Q: What does DFT (r2SCAN) give for the 119Sn Mössbauer spectrum of monoclinic Au3InGaSn in P2_1/m?
A: The Sn isomer shift relative to CaSnO3 or SnO2 is 2.48 mm/s, the ΔEQ(Sn) is -0.08 mm/s, the zz component of the Sn electric-field-gradient tensor in its principal axis system is 0.84 ×10²¹ V/m² and the EFG asymmetry (Sn) is 0.69.